Computed values

Q: What does LC-ωPBE-D3(BJ)/SMD//B3LYP-D4 give for the aqueous cleavage of the Hf-O bond of Hf(OH)F2-OHf(OH)3 (a cluster model of HfO2) by OH⁻ (3 further explicit waters, etchant at 1 mol/L, hydrolysis) (remark: this method missed its lab check; the change with temperature is unreliable; the metal has fewer neighbors than in many solids, so may react far more easily than its film; the metal may hold too few waters; ωB97M-V's barriers on metals are below measured ones; forms with a further bridge, which can be much lower, were left out)?
A: The log10 of the Eyring rate constant per bond (s⁻¹) at 80 °C and 1 M etchant is 3.0.

Q: What does ωB97M-V/C-PCM//B3LYP-D4 give for the aqueous cleavage of the Al-N bond of AlF2(H2O)-NHAl(OH)2(H2O) (a cluster model of AlN) by HCl (3 further explicit waters, etchant at 1 mol/L, its parts already together, a path on which the metal first binds the new group) (remark: this method missed its lab check; the change with temperature is unreliable; the metal has fewer neighbors than in many solids, so may react far more easily than its film; the metal may hold too few waters; ωB97M-V's barriers on metals are below measured ones; forms with a further bridge, which can be much lower, were left out)?
A: The base-10 logarithm of the per-bond Eyring rate in s⁻¹ at 80 °C and a pre-associated etchant concentration of 1 mol L⁻¹ is 2.6.

Task: estimate the ωB97M-V/C-PCM//B3LYP-D4 result for the aqueous cleavage of the Al-N bond of Al(OH)2(H2O)-NH2 (a cluster model of AlN) by OH⁻ (3 further explicit waters, etchant at 1 mol/L, hydrolysis) (remark: this method missed its lab check; the change with temperature is unreliable; the metal has fewer neighbors than in many solids, so may react far more easily than its film; the metal may hold too few waters; ωB97M-V's barriers on metals are below measured ones).
Answer: log10 of the Eyring rate constant per bond (s⁻¹) at 80 °C and 1 M etchant 12.9

Q: What does ωB97M-V/C-PCM//B3LYP-D4 give for the aqueous oxidation of the Ge-Ge bond of GeH-Ge at a corner of a ten-atom cage cut from germanium and capped with H, as on a (111) face (a cluster model of germanium) by HO2⁻ (3 further explicit waters, etchant at 1 mol/L, multistep oxidation) (remark: this method missed its lab check; the change with temperature is unreliable; ωB97M-V's barriers for Ge and SiGe are far above those from measured etch rates)?
A: The log10 of the Eyring rate constant per bond (s⁻¹) at 80 °C and 1 M etchant is -4.6.

Q: What does r²SCAN-D4/SMD//B3LYP-D4 give for the aqueous oxidation of the Ge-Ge bond of Ge(GeH3)3-GeH3 (a cluster model of germanium) by ClO⁻ (3 further explicit waters, etchant at 1 mol/L, one-step oxidation) (remark: this method missed its lab check; the change with temperature is unreliable; only the oxidant's O transfer was searched, and its Cl transfer may be much faster; ωB97M-V's barriers for Ge and SiGe are far above those from measured etch rates)?
A: The log10 of the Eyring rate constant per bond (s⁻¹) at 80 °C and 1 M etchant is 0.0.

Task: estimate the ωB97M-V/C-PCM//B3LYP-D4 result for the aqueous cleavage of the Si-O bond of Si(OSiH3)2(O⁻)-OSiH3 (a cluster model of SiO2 in an alkali) by acid hydrolysis with H3O⁺ (3 further explicit waters, etchant at 1 mol/L, associative path) (remark: this method missed its lab check; the change with temperature is unreliable).
Answer: log10 of the Eyring rate constant per bond (s⁻¹) at 80 °C and 1 M etchant 2.1 and log10 of the Eyring rate constant per bond (s⁻¹) at 160 °C and 1 M etchant 3.7

Q: What does PBE0-D3(BJ)/SMD//B3LYP-D4 give for Si-H bond breaking by aqueous OH⁻ etchant on silicon (Si(SiH$_3$)$_3$-H cluster model) (1 further explicit water, etchant at 1 mol/L, associative path) (remark: this method missed its lab check; the change with temperature is unreliable; with so few waters the barrier may be far off)?
A: The log10 of the Eyring rate constant per bond (s⁻¹) at 80 °C and 1 M etchant is 4.3.

Task: estimate the PBE0-D3(BJ)/SMD//B3LYP-D4 result for the aqueous cleavage of the Si-O bond of Si(OH)3-OC2H5 (a cluster model of deposited SiO2) by water (helped by H3PO4) (3 further explicit waters, etchant at 1 mol/L, associative path) (remark: this method missed its lab check; the change with temperature is unreliable).
Answer: log10 of the Eyring rate constant per bond (s⁻¹) at 80 °C and 1 M etchant 1.1 and log10 of the Eyring rate constant per bond (s⁻¹) at 160 °C and 1 M etchant 1.2

Q: What does r²SCAN-D4/SMD//B3LYP-D4 give for the Ge–H bond-breaking reaction of GeH$_2$(SiH$_3$)–H, a cluster model for SiGe, with NH$_2$O⁻(aq) (3 further explicit waters, etchant at 1 mol/L, associative path) (remark: this method missed its lab check; the change with temperature is unreliable; ωB97M-V's barriers for Ge and SiGe are far above those from measured etch rates)?
A: The log10 of the Eyring rate constant per bond (s⁻¹) at 80 °C and 1 M etchant is -4.9.

Task: estimate the ωB97M-V/C-PCM//B3LYP-D4 result for the two-HF pathway for Si–N cleavage of the silicon nitride model cluster Si(NHSiH$_3$)$_2$(NH$_2$)-NHSiH$_3$ in water (3 further explicit waters, etchant at 1 mol/L, its parts already together, associative path) (remark: this method missed its lab check; the change with temperature is unreliable; ωB97M-V's Si-N barriers are far below those from measured etch rates).
Answer: base-10 logarithm of the per-bond Eyring rate in s⁻¹ at 80 °C and a pre-associated etchant concentration of 1 mol L⁻¹ 7.4

Task: estimate the LC-ωPBE-D3(BJ)/SMD//B3LYP-D4 result for the aqueous cleavage of the Si-Si bond of Si(OH)3-Si(SiH3)(GeH3)2 (a cluster model of SiGe) by F⁻ (3 further explicit waters, etchant at 1 mol/L, associative path) (remark: this method missed its lab check; the change with temperature is unreliable).
Answer: log10 of the Eyring rate constant per bond (s⁻¹) at 80 °C and 1 M etchant 3.6

Q: What does ωB97M-V/C-PCM//B3LYP-D4 give for the aqueous cleavage of the Si-O bond of SiF3-OAl(OH)3⁻ (a cluster model of a silicate of Al) by water (helped by H3PO4) (3 further explicit waters, etchant at 1 mol/L, associative path) (remark: this method missed its lab check; the change with temperature is unreliable; the vibrations don't confirm a saddle; the metal has fewer neighbors than in many solids, so may react far more easily than its film; the metal may hold too few waters; forms with a further bridge, which can be much lower, were left out)?
A: The log10 of the Eyring rate constant per bond (s⁻¹) at 80 °C and 1 M etchant is 4.6 and the log10 of the Eyring rate constant per bond (s⁻¹) at 160 °C and 1 M etchant is 3.6.

Q: What does ωB97M-V/C-PCM//B3LYP-D4 give for the wet-etch step in which HF in water breaks the Mo-O bond of the MoO$_3$ cluster model MoO$_2$(OH)-OMoO$_2$OH (6 further explicit waters, etchant at 1 mol/L, a path on which the metal first binds the new group) (remark: this method missed its lab check; the change with temperature is unreliable; the metal has fewer neighbors than in many solids, so may react far more easily than its film; the metal may hold too few waters; ωB97M-V's barriers on metals are below measured ones; forms with a further bridge, which can be much lower, were left out)?
A: The log10 of the Eyring rate constant per bond (s⁻¹) at 80 °C and 1 M etchant is 3.4.

Task: estimate the ωB97M-V/C-PCM//B3LYP-D4 result for the aqueous cleavage of the Si-N bond of Si(OSiH3)2(NH2)-NHSiH3 (a cluster model of silicon oxynitride) by HF2⁻ with NH4⁺ (3 further explicit waters, etchant at 1 mol/L, its parts already together, associative path) (remark: this method missed its lab check; the change with temperature is unreliable; probably overstates the barrier, as another protonated group would leave first; ωB97M-V's Si-N barriers are far below those from measured etch rates).
Answer: base-10 logarithm of the per-bond Eyring rate in s⁻¹ at 80 °C and a pre-associated etchant concentration of 1 mol L⁻¹ 4.1

Task: estimate the PBE0-D3(BJ)/SMD//B3LYP-D4 result for the aqueous cleavage of the Ti-O bond of Ti(OH)3-OTi(OH)3 (a cluster model of TiO2) by water (helped by NH3) (3 further explicit waters, etchant at 1 mol/L, hydrolysis) (remark: this method missed its lab check; the change with temperature is unreliable; B3LYP-D4 and ωB97M-V disagree, so the saddle may be misplaced; the metal has fewer neighbors than in many solids, so may react far more easily than its film; the metal may hold too few waters; ωB97M-V's barriers on metals are below measured ones; forms with a further bridge, which can be much lower, were left out).
Answer: log10 of the Eyring rate constant per bond (s⁻¹) at 80 °C and 1 M etchant 5.3

Task: estimate the ωB97M-V/C-PCM//B3LYP-D4 result for the aqueous-phase scission of the Si-O linkage by H$_2$PO$_4$⁻ in the Si(OSiH$_3$)(CH$_3$)$_2$-OSiH$_3$ cluster representing an organosilicate low-κ dielectric (3 further explicit waters, etchant at 1 mol/L, associative path) (remark: this method missed its lab check; the change with temperature is unreliable).
Answer: log10 of the Eyring rate constant per bond (s⁻¹) at 80 °C and 1 M etchant -0.3 and log10 of the Eyring rate constant per bond (s⁻¹) at 160 °C and 1 M etchant 0.2

Task: estimate the ωB97M-V/C-PCM//B3LYP-D4 result for the aqueous cleavage of the Ge-Si bond of Ge(OH)2-Si on an edge of a ten-atom cage cut from silicon and capped with H, as on a (100) face, with Si elsewhere (a cluster model of SiGe) by OH⁻ (3 further explicit waters, etchant at 1 mol/L, associative path) (remark: this method missed its lab check; the change with temperature is unreliable; ωB97M-V's barriers for Ge and SiGe are far above those from measured etch rates).
Answer: log10 of the Eyring rate constant per bond (s⁻¹) at 80 °C and 1 M etchant 2.4

Q: What does ωB97M-V/C-PCM//B3LYP-D4 give for the wet-etch step in which HF in water breaks the Ga-As bond of the GaAs cluster model Ga(OH)$_2$(H$_2$O)-AsH$_2$ (1 further explicit water, etchant at 1 mol/L, a path on which the metal first binds the new group) (remark: this method missed its lab check; the change with temperature is unreliable; the metal has fewer neighbors than in many solids, so may react far more easily than its film; the metal may hold too few waters; ωB97M-V's barriers on metals are below measured ones)?
A: The log10 of the Eyring rate constant per bond (s⁻¹) at 80 °C and 1 M etchant is -0.4.

Task: estimate the LC-ωPBE-D3(BJ)/SMD//B3LYP-D4 result for the combined attack of HF and H$_3$O⁺ in water that cleaves the Ge–N bond of the oxidized germanium nitride surface model GeF$_3$-NH$_2$ (3 further explicit waters, etchant at 1 mol/L, its parts already together, associative path) (remark: this method missed its lab check; the change with temperature is unreliable).
Answer: base-10 logarithm of the per-bond Eyring rate in s⁻¹ at 80 °C and a pre-associated etchant concentration of 1 mol L⁻¹ -2.2

Q: What does ωB97M-V/C-PCM//B3LYP-D4 give for the aqueous cleavage of the Ge-O bond of Ge(GeH3)3-OH (a cluster model of germanium) by F⁻ (3 further explicit waters, etchant at 1 mol/L, associative path) (remark: this method missed its lab check; rough, as its top isn't a saddle)?
A: The log10 of the Eyring rate constant per bond (s⁻¹) at 25 °C and 1 M etchant is -0.3.

Q: What does r²SCAN-D4/SMD//B3LYP-D4 give for the aqueous cleavage of the Si-O bond of Si(CH2SiH3)(OH)2-OSiH3 (a cluster model of a low-k film or a silane's monolayer) by HF2⁻ (3 further explicit waters, etchant at 1 mol/L, associative path) (remark: this method missed its lab check; the change with temperature is unreliable)?
A: The log10 of the Eyring rate constant per bond (s⁻¹) at 80 °C and 1 M etchant is 3.6.

Q: What does PBE0-D3(BJ)/SMD//B3LYP-D4 give for the aqueous cleavage of the Si-O bond of Si(OH)3-OAl(OH)3⁻ (a cluster model of a silicate of Al) by F⁻ (3 further explicit waters, etchant at 1 mol/L, associative path) (remark: this method missed its lab check; the change with temperature is unreliable; continuum solvation is poor at so high a charge; the metal has fewer neighbors than in many solids, so may react far more easily than its film; the metal may hold too few waters; forms with a further bridge, which can be much lower, were left out)?
A: The log10 of the Eyring rate constant per bond (s⁻¹) at 80 °C and 1 M etchant is -3.7.

Q: What does PBE0-D3(BJ)/SMD//B3LYP-D4 give for scission of the Hf–O linkage in Hf(OH)$_3$–OZr(OH)$_3$ (cluster representing doped or mixed HfO$_2$) by HF in the presence of H$_3$O⁺ in water (3 further explicit waters, etchant at 1 mol/L, its parts already together, a path on which the metal first binds the new group) (remark: this method missed its lab check; the metal has fewer neighbors than in many solids, so may react far more easily than its film; the metal may hold too few waters; ωB97M-V's barriers on metals are below measured ones; forms with a further bridge, which can be much lower, were left out)?
A: The base-10 logarithm of the per-bond Eyring rate in s⁻¹ at 25 °C and a pre-associated etchant concentration of 1 mol L⁻¹ is 2.2.

Q: What does ωB97M-V/C-PCM//B3LYP-D4 give for the aqueous cleavage, by acid hydrolysis with H$_3$O⁺, of the Ti-O bond of TiF$_3$-OSi(OH)$_3$ in a cluster model of titanium silicate (3 further explicit waters, etchant at 1 mol/L, hydrolysis) (remark: this method missed its lab check; the change with temperature is unreliable; the metal has fewer neighbors than in many solids, so may react far more easily than its film; the metal may hold too few waters; ωB97M-V's barriers on metals are below measured ones; forms with a further bridge, which can be much lower, were left out)?
A: The log10 of the Eyring rate constant per bond (s⁻¹) at 80 °C and 1 M etchant is 4.8 and the log10 of the Eyring rate constant per bond (s⁻¹) at 160 °C and 1 M etchant is 4.8.

Task: estimate the r²SCAN-D4/SMD//B3LYP-D4 result for the Ti-O bond scission of TiF$_3$-OSi(OH)$_3$ by water in aqueous solution, as a cluster model of Ti silicate (3 further explicit waters, in pure water, hydrolysis) (remark: this method missed its lab check; the change with temperature is unreliable; rough, as its top isn't a saddle; the metal has fewer neighbors than in many solids, so may react far more easily than its film; the metal may hold too few waters; ωB97M-V's barriers on metals are below measured ones; forms with a further bridge, which can be much lower, were left out).
Answer: log10 of the Eyring rate constant per bond (s⁻¹) in pure water at 80 °C 7.1 and log10 of the Eyring rate constant per bond (s⁻¹) in pure water at 160 °C 8.4

Task: estimate the r²SCAN-D4/SMD//B3LYP-D4 result for the aqueous cleavage of the Si-Si bond of SiH2-Si on an edge of a ten-atom cage cut from silicon and capped with H, as on a (100) face (a cluster model of silicon) by F⁻ with NH4⁺ (3 further explicit waters, etchant at 1 mol/L, its parts already together, associative path) (remark: this method missed its lab check; the change with temperature is unreliable).
Answer: base-10 logarithm of the per-bond Eyring rate in s⁻¹ at 80 °C and a pre-associated etchant concentration of 1 mol L⁻¹ -3.3

Q: What does r²SCAN-D4/SMD//B3LYP-D4 give for the reaction of H$_3$PO$_4$(aq) with the low-k SiOCH model cluster Si(CH$_3$)F$_2$-OSiH$_3$ that cleaves the Si–O bond (3 further explicit waters, etchant at 1 mol/L, associative path) (remark: this method missed its lab check; the change with temperature is unreliable)?
A: The log10 of the Eyring rate constant per bond (s⁻¹) at 80 °C and 1 M etchant is 2.6 and the log10 of the Eyring rate constant per bond (s⁻¹) at 160 °C and 1 M etchant is 2.5.

Q: What does PBE0-D3(BJ)/SMD//B3LYP-D4 give for the aqueous cleavage of the Si-O bond of SiF3-OZr(OH)3 (a cluster model of a silicate of Zr) by H3PO4 (3 further explicit waters, etchant at 1 mol/L, associative path) (remark: this method missed its lab check; the change with temperature is unreliable; rough, as its top isn't a saddle; the metal has fewer neighbors than in many solids, so may react far more easily than its film; the metal may hold too few waters; forms with a further bridge, which can be much lower, were left out)?
A: The log10 of the Eyring rate constant per bond (s⁻¹) at 80 °C and 1 M etchant is 4.2 and the log10 of the Eyring rate constant per bond (s⁻¹) at 160 °C and 1 M etchant is 6.0.

Task: estimate the LC-ωPBE-D3(BJ)/SMD//B3LYP-D4 result for the aqueous cleavage of the Si-Si bond of SiF3-SiH2PH2 (a cluster model of phosphorus-doped silicon) by F⁻ (3 further explicit waters, etchant at 1 mol/L, associative path) (remark: this method missed its lab check; the change with temperature is unreliable).
Answer: log10 of the Eyring rate constant per bond (s⁻¹) at 80 °C and 1 M etchant 0.2

Q: What does PBE0-D3(BJ)/SMD//B3LYP-D4 give for In-O bond breaking in In(OH)$_2$(H$_2$O)-OSn(OH)$_3$ by aqueous HCl, as a cluster model of an oxide of In, Ga, Zn or Sn (IGZO, ITO and the like) (3 further explicit waters, etchant at 1 mol/L, its parts already together, a path on which the metal first binds the new group) (remark: this method missed its lab check; the metal has fewer neighbors than in many solids, so may react far more easily than its film; the metal may hold too few waters; ωB97M-V's barriers on metals are below measured ones; forms with a further bridge, which can be much lower, were left out)?
A: The base-10 logarithm of the per-bond Eyring rate in s⁻¹ at 25 °C and a pre-associated etchant concentration of 1 mol L⁻¹ is 5.5.

Task: estimate the r²SCAN-D4/SMD//B3LYP-D4 result for the reaction of Si(CH$_3$)$_2$(NH$_2$)–NHSiH$_3$ (model compound for SiCN) with H$_3$PO$_4$ and the H$_3$O⁺ ion that cleaves the Si–N linkage in water (3 further explicit waters, etchant at 1 mol/L, its parts already together, associative path) (remark: this method missed its lab check; the change with temperature is unreliable; the vibrations don't confirm a saddle; ωB97M-V's Si-N barriers are far below those from measured etch rates).
Answer: base-10 logarithm of the per-bond Eyring rate in s⁻¹ at 80 °C and a pre-associated etchant concentration of 1 mol L⁻¹ 9.1 and base-10 logarithm of the per-bond Eyring rate in s⁻¹ at 160 °C and a pre-associated etchant concentration of 1 mol L⁻¹ 9.9

Q: What does r²SCAN-D4/SMD//B3LYP-D4 give for the aqueous oxidation of the Ge-Ge bond of GeH(GeH3)(OH)-GeH3 (a cluster model of germanium) by H2O2 with NH3 (3 further explicit waters, etchant at 1 mol/L, its parts already together, one-step oxidation) (remark: this method missed its lab check; the change with temperature is unreliable; ωB97M-V's barriers for Ge and SiGe are far above those from measured etch rates)?
A: The base-10 logarithm of the per-bond Eyring rate in s⁻¹ at 80 °C and a pre-associated etchant concentration of 1 mol L⁻¹ is 1.1.